crystal	case	theory	remark	result
tetragonal (P42/nmc) Hf₀.₅Zr₀.₅O₂ co-doped with Al on 12.5% and Si on 6.25% of the cation sites, with compensating vacancies on 3.12% of the O sites	zero stress, one Hf₁₃Zr₁₃Al₄Si₂O₆₂ special quasirandom structure (SQS)	HSE06	not checked against measurements; the tetragonal cell is distorted, and is tetragonal only on average	calculated band gap (counting any defect levels) 5.8 eV
antiparallel bilayer of ZrSe2 on GaSe sliding from AbbA BaC to AbbA CbA stacking	bottom-up stacking notation, uppercase anions, strained into a commensurate 1×1 cell	optB86b-vdW	not checked against measurements; sensitive to the choice of valence shells	interlayer binding energy (in AbbA CbA stacking) 21.30 meV/Å²; sliding barrier (out of AbbA CbA stacking) 28.31 meV per unit cell; sliding barrier per area (out of AbbA CbA stacking) 2.302 meV/Å²; sliding barrier (out of AbbA BaC stacking) 6.00 meV per unit cell; peak interlayer shear stress (out of AbbA CbA stacking) 452 MPa
SeO₂(OH)⁺ formation via neutral loss of OH from SeO₂(OH)₂⁺ in the gas phase	-	ωB97M-V//ωB97X-D3(BJ)	not checked against measurements	dissociation energy at 0 K 1.93 eV
peroxide-type STH defect (q = +2) in a-InGaZnO (In/Ga/Zn = 1/2/1)	on atoms within a few Å of an O site at the top of the valence band, originally bonded to Ga at 1.92 Å, Zn at 1.92 Å, Zn at 1.95 Å, In at 2.41 Å, Fermi level at the conduction band minimum, against the perfect film	HSE06 (relaxed in HSE06)	a learned potential made the glass; not checked against measurements, and a related check on crystals missed; one site in one model	formation energy (charge +2) 2.77 eV
hydrogenated amorphous SiCN with 39 atomic percent hydrogen (simulated as Si₃₆N₂₂C₂₈H₅₄)	reaction Si-H + NH3 → Si-NH2 + H2 of one molecule with one Si-H bond, lowest value found among bonds of this type	r²SCAN on r²SCAN+rVV10 geometries	barely checked against measurements; the glass is a bond-switching model; probably about 0.2 eV too low, to judge by coupled cluster on molecules	transition-state energy (relative to the free gas and the empty glass) 1.11 eV
polycrystalline hcp Ru interconnect line with no liner	AR = 2 (depth/width), T = 295 K, fully diffuse walls (p = 0), grain size equal to line width	r²SCAN + a Boltzmann-Landauer line model	not checked against measurements; some of the line model's inputs missed their lab checks; the comparison may favor copper; the functionals differ widely on the bulk resistivity; the grain boundaries' resistance may not be converged	ratio of its resistance to that of a Cu line with a 2 nm liner (10 nm wide trench) 0.799; ratio of its resistance to that of a Cu line with a 2 nm liner (20 nm wide trench) 1.59; ratio of its resistance to that of a Cu line with a 2 nm liner (50 nm wide trench) 2.54
monoclinic (P21/c) Hf0.75Zr0.25O2 with uncompensated vacancies on 6.25% of the O sites	stress-free, one quasi-random Hf24Zr8O60 cell	r²SCAN+rVV10	-	mean Born effective charge of Hf 5.24 e; mean Born effective charge of Zr 4.30 e; mean Born effective charge of O -2.67 e
fragmentation of gaseous WO₂(OH)₂ into WO₂(OH) and OH⁻ upon electron capture	-	ωB97M-V//ωB97X-D3(BJ)	not checked against measurements	thermochemical threshold energy at 0 K 3.37 eV